Formula & Case & Method & Remark & Result \\
\hline
the reaction CH3CH2I* → CH2CH2I* + H* on Ru(0001) precovered with 2.9 tmm per nm² & 1.02 nm² cell, tmm: trimethylenemethane & RPBE//rev-vdW-DF2 & further bonds break past the saddle & transition-state energy referenced to the vapor-phase reactant 2.48 eV \\
reaction Ir(acac)(CO)2* → Ir(acac)(CO)* + CO* on Ir(111) precovered with 2.5 acac per nm² & 1.61 nm² cell, acac: acetylacetonate & RPBE//rev-vdW-DF2 & the top lies below the separated reactants or products & transition-state energy referenced to the vapor-phase reactant 1.46 eV; change in transition-state energy from the clean surface, with both energies relative to the gas 1.64 eV \\